Calculated properties

formula  space group  case  theory  remark  result
magnesium mercury zinc sulfide MgHgZnS3  P3m1, No. 156  (11-20) face, 6.0 Å film  HSE06@PBE  -  calculated smallest direct gap 2.986 eV
orthorhombic perovskite potassium niobate  -  neutral O vacancy (V_O) (6-fold site), 30-atom cell  PBE  doubtful  net spin moment of the cell 0.397 μB; largest spin moment on one atom 0.053 μB
zirconium titanium nitride Zr3TiN2  Amm2, No. 38  (010) face, 3.8 Å film  PBE  -  work function 3.52 eV
Ta2VCN2  Amm2, No. 38  (010) face, 8.9 Å film  LDA  -  density of states within about 0.2 eV of the Fermi level 0.749 states/eV per atom
hafnium titanate (HfTiO4)  I-4m2, No. 119  (100) face, 5.8 Å film  PBEsol  -  electron affinity 4.06 eV
germanium carbide (GeC)  P63/mmc, No. 194  two-dimensional structure, 1 layer  rev-vdW-DF2  -  cleavage energy 0.30 J/m²
Ge3CSi16  P1, No. 1  -  PBE  -  mean distance from C to its 4 nearest neighbours 2.005 Å
TiWO5  Pmc21  Hf substituting for Ti, 1 in 4  HSEsol  -  calculated widest gap near the Fermi level 3.589 eV; calculated gap between filled and empty levels 3.589 eV